DFT results

We ran PBEsol on the (110) face of Hf3Cu (P4/mmm) (film thickness 8.8 Å) and found that its surface energy is 1.96 J m⁻².
When the (010) face of SrCaAuAl (Amm2) (film thickness 4.4 Å) is calculated with MACE-MPA-0 (machine-learned potential), the surface energy is 0.49 J m⁻².
When the (110) face of B2 RhGa (film thickness 10.6 Å) is calculated with MACE-MPA-0 (machine-learned potential), the surface energy is 1.17 J m⁻².
We ran r2SCAN on the (110) face of PtNiCu3 (Imm2) (film thickness 6.3 Å) and found that its surface energy is 1.65 J m⁻².
When the (010) face of Pb2FeBiO6 (C2/m) (film thickness 5.7 Å) is calculated with PET-OMat-S (machine-learned potential) (remark: not the ground state), the surface energy is 0.67 J m⁻².
We ran PBEsol on the (100) face of Rh2CoSe6 (C2/m) (film thickness 9.1 Å) and found that its surface energy is 0.77 J m⁻².
When the (101) surface of YZr4Ru5 (P4/mmm) (9.6 Å film) is calculated with HSE06 (remark: doubtful: it includes the strain energy of another functional's geometry), the surface energy is 2.53 J m⁻².
When the (10-10) face of Rh2In2Sn (P-3m1) (film thickness 7.7 Å) is calculated with HSE06 (remark: doubtful: it includes the strain energy of another functional's geometry), the surface energy is 1.37 J m⁻².